Compound & Space group & System & Functional & Remark & Result & experiment \\
\hline
GaZn₂La₃ & P4/mmm & -1.5% biaxial strain in the (100) plane & r2SCAN+SOC & - & density of states within about 0.2 eV of the Fermi level 1.033 states/eV per atom; energy relative to the unstrained cell 2.432 meV/atom; mean in-plane stress, positive in tension -0.981 GPa & - \\
Ru₂MoW & Pmmm & - & LDA (VWN) & - & calculated band gap 0.00 eV & - \\
Ni₂ReTi₃ & P4/mmm & -1.5% uniaxial strain along [100] & DFT-r2SCAN & without LO-TO splitting & highest zone-center phonon 306 cm-1 & - \\
CsBrCl₂ & R3̄m & - & OFR2 & - & volume 31.6 Å³/atom & - \\
InRbCs₂I₄ & P2/m & - & DFT-PBEsol & - & volume 49.5 Å³/atom & - \\
Ba₂NF & R3̄m & +0.8% biaxial strain in the (0001) plane & DFT-r2SCAN & doubtful & static dielectric constant 165.1 & - \\
Li3MoO3F3 & R3 & - & r2SCAN+SOC & - & volume 10.2 Å³/atom & - \\
Ti₃MoC₂Si₂ & Pmm2 & - & DFT-HSE06 & - & formation energy -0.28 eV/atom & - \\
CdBeSi₂As₄ & I4̄ & - & DFT-PBEsol & without LO-TO splitting & highest zone-center phonon 478 cm-1 & - \\
ZrAuPb & P-6m2 & - & DFT-PBEsol & - & shear modulus (Hill average) 33.58 GPa; Young's modulus (Hill average) 91.18 GPa; elastic constant C11 168.8 GPa; elastic constant C12 120.5 GPa; elastic constant C13 71.84 GPa; elastic constant C33 126.4 GPa & - \\
pyrochlore Cd₂Sb₂O₇ & - & - & DFT-HSE06 & - & calculated smallest direct gap 2.380 eV & - \\
Ni₄PtMn & Cmmm & -1.5% uniaxial strain along [100] & DFT-HSE06 & - & calculated band gap 0.00 eV & - \\
GaIr₂Zn & Fm3̄m & on the lattice of ZnCo2Ga & MACE-MPA-0 (machine-learned potential) & - & lowest optical phonon at the zone centre (negative if imaginary) 207.2 cm⁻¹ & - \\
rock-salt TiN & - & +1.2% shear strain between [001] and [110] & DFT-PBEsol & - & resistivity at 300 K 14.1 μΩ cm & unstrained TiN (rock-salt, Fm-3m): resistivity = 25 μΩ cm \\
AgCuAl & Ama2 & - & DFT-PBEsol & - & bulk modulus 127 GPa & - \\
AuNb₂C & R3̄m & - & MACE-MPA-0 (machine-learned potential) & without LO-TO splitting & highest zone-center phonon 453 cm-1 & - \\
GeSbTe3 & R3m & -0.8% uniaxial strain along [1-100] & DFT (LDA) & - & lowest optical phonon at the zone centre (negative if imaginary) 49.02 cm⁻¹ & - \\
RbP₃ & I4/mcm & - & DFT-HSE06 & - & calculated band gap 1.96 eV & - \\
Al₂S₂Te & C2/m & - & rVV10 & - & calculated band gap 0.67 eV & - \\
Pb₂ScNaO₆ & R3 & - & DFT-HSE06 & - & calculated band gap 2.01 eV & - \\
Li2CuRh3S6 & R-3 & - & RPA@r2SCAN & doubtful: the cell and its end members may not have kept one structure & energy of mixing from LiRhS2 and CuRhS2 in the P-3m1 structure -3.936 meV/atom & - \\
B₂NP & P4̄m2 & -1.2% biaxial strain in the (110) plane & vdW-DF2 & - & energy relative to the unstrained cell 4.392 meV/atom; mean in-plane stress, positive in tension -6.462 GPa & - \\
ZrLi₂Cs₂Se₄ & C222 & - & DFT-PBEsol & - & volume 30.8 Å³/atom & - \\
PbCuAgSiTe₄ & I4̄ & - & DFT (LDA) & - & formation energy -0.03 eV/atom & - \\